First-principles data

PBEsol+D3 run on SrLaCuSe3 in P-1, neutral Cu vacancy, 36-atom cell, from the pure elements (remark: doubtful: it includes the strain energy of another functional's geometry) finished: defect formation enthalpy ΔHf = 0.6 eV
HSE06 run on CaPd3Sb4Sr2 in P-4m2, neutral antimony antisite on the palladium site (5-fold site), 30-atom cell, from the pure elements (remark: doubtful: it includes the strain energy of another functional's geometry) finished: defect formation enthalpy ΔHf = 2.4 eV
r2SCAN+D3(BJ)-ATM run on HfO7Si2V in C2, neutral helium interstitial, 33-atom cell, from the pure elements finished: defect formation enthalpy ΔHf = 0.6 eV
vdW-DF3-opt1 run on Pb4Se3Sn2Te3 in P1, neutral lead-site vacancy (site 4 of 4), 24-atom cell, from the pure elements (remark: doubtful: it includes the strain energy of another functional's geometry) finished: defect formation enthalpy ΔHf = 1.8 eV
PBEsol run on As5B2Ga4Sb in P3m1, neutral arsenic-site vacancy (site 1 of 5), 36-atom cell, from the pure elements finished: defect formation enthalpy ΔHf = 3.5 eV
PBEsol run on AgAlCu2 in P4mm, neutral aluminum-site vacancy, 32-atom cell, from the pure elements (remark: doubtful) finished: defect formation enthalpy ΔHf = 1.4 eV
MACE-MPA-0 (machine-learned potential) run on O4Rb2U in I4/mmm, neutral rubidium self-interstitial, 35-atom cell, from the pure elements finished: defect formation enthalpy ΔHf = 0.4 eV
HSE06 run on N2Sc3Sn in P63/mmc, neutral tin self-interstitial, 36-atom cell, from the pure elements (remark: doubtful: it includes the strain energy of another functional's geometry) finished: defect formation enthalpy ΔHf = 6.1 eV
r2SCAN run on AlC2KO6 in R-3, neutral aluminum-site vacancy, 40-atom cell, from the pure elements finished: defect formation enthalpy ΔHf = 13.2 eV
SevenNet-0 (machine-learned potential) run on I6In2KY in R3, neutral iodine-site vacancy (4-fold site), 30-atom cell, from the pure elements finished: defect formation enthalpy ΔHf = 1.9 eV
OFR2 run on Al4Cu2NiRh in Amm2, neutral aluminum-site vacancy (site 2 of 2), 32-atom cell, from the pure elements (remark: doubtful: it includes the strain energy of another functional's geometry) finished: defect formation enthalpy ΔHf = 1.9 eV
r2SCAN run on α-PbO2-type F2Mn, neutral hydrogen interstitial, 24-atom cell, F-rich finished: defect formation enthalpy ΔHf = 2.1 eV
PET-OMat-S+D3(BJ) (machine-learned potential) run on AgF6Ru in R-3, neutral ruthenium-site vacancy, 32-atom cell, from the pure elements finished: defect formation enthalpy ΔHf = 8.8 eV
HSE06 run on LaAu2Zn2 in I4/mmm, neutral Au vacancy, 25-atom cell, from the pure elements (remark: doubtful: it includes the strain energy of another functional's geometry) finished: defect formation enthalpy ΔHf = 1.5 eV
TM run on ordered Ba0.5Sr2.5Mg2 in P4/mmm, neutral strontium-site vacancy (site 1 of 3), 40-atom cell, from the pure elements (remark: doubtful: it includes the strain energy of another functional's geometry) finished: defect formation enthalpy ΔHf = 1.7 eV
PET-MAD-S 1.6 (machine-learned potential) run on PdRu3Sc4 in P4/mmm, neutral ruthenium-site vacancy (site 2 of 3), 32-atom cell, from the pure elements finished: defect formation enthalpy ΔHf = 0.9 eV
r2SCAN run on F6PdSb in Fm-3m, neutral palladium self-interstitial, 32-atom cell, from the pure elements finished: defect formation enthalpy ΔHf = 2.8 eV
r2SCAN+D4 run on BiSBr in P21/m, neutral Li interstitial, 24-atom cell, from the pure elements finished: defect formation enthalpy ΔHf = -1.2 eV
PET-MAD-S 1.6 (machine-learned potential) run on Ag2BiCs4P in Amm2, neutral cesium self-interstitial, 32-atom cell, from the pure elements finished: defect formation enthalpy ΔHf = 1.2 eV
r2SCAN run on CoMg6NiO8 in P4/mmm, neutral oxygen-site vacancy (next to 5 Mg and 1 Ni), 32-atom cell, from the pure elements finished: defect formation enthalpy ΔHf = 6.5 eV
optB88-vdW run on ZrNbAl4 in F-43m, neutral Al vacancy, 24-atom cell, from the pure elements (remark: doubtful: it includes the strain energy of another functional's geometry) finished: defect formation enthalpy ΔHf = 0.6 eV
PBEsol run on ordered Sn0.1Ge0.1Si0.8 in P1, neutral silicon-site vacancy (site 2 of 8), 30-atom cell, from the pure elements finished: defect formation enthalpy ΔHf = 2.2 eV
HSE06 run on SnTiF6 in C2/c, neutral Sn-on-Ti antisite, 48-atom cell, from the pure elements (remark: doubtful: it includes the strain energy of another functional's geometry) finished: defect formation enthalpy ΔHf = 5.1 eV
HSE06 run on Ca3Pt7Zn2 in C2/m, neutral zinc-site vacancy, 36-atom cell, from the pure elements (remark: doubtful: it includes the strain energy of another functional's geometry) finished: defect formation enthalpy ΔHf = 1.7 eV
HSE06 run on Ca2Ge3Pd4Si in P-4m2, neutral silicon self-interstitial, 30-atom cell, from the pure elements (remark: doubtful: it includes the strain energy of another functional's geometry) finished: defect formation enthalpy ΔHf = 1.5 eV
PBEsol run on CaP2Pd2 in P2/m, neutral boron interstitial, 30-atom cell, from the pure elements finished: defect formation enthalpy ΔHf = 2.2 eV
vdW-DF run on Pt2Y3Zn9 in C2/m, neutral yttrium-site vacancy (next to 4 Pt and 12 Zn), 28-atom cell, from the pure elements (remark: doubtful: it includes the strain energy of another functional's geometry) finished: defect formation enthalpy ΔHf = 2.9 eV
r2SCAN-L run on InGa2Te3, neutral Te vacancy (site 2 of 6) in a sheet, 36-atom cell, from the pure elements (remark: doubtful: it includes the strain energy of another functional's geometry) finished: defect formation enthalpy ΔHf = 2.3 eV
PBEsol run on Ge5Sn in Pmm2, neutral tin-site vacancy, 24-atom cell, Sn-rich finished: defect formation enthalpy ΔHf = 2.2 eV
rVV10 run on Mo2Se8VW in Pmm2, neutral tungsten self-interstitial, 24-atom cell, from the pure elements finished: defect formation enthalpy ΔHf = 4.4 eV
MACE-MPA-0 (machine-learned potential) run on AlAs6B3Ga2 in Cm, neutral boron self-interstitial, 48-atom cell, from the pure elements finished: defect formation enthalpy ΔHf = 1.6 eV
r2SCAN run on CaCl6CsMn in C2, neutral cesium self-interstitial, 27-atom cell, from the pure elements finished: defect formation enthalpy ΔHf = -3.4 eV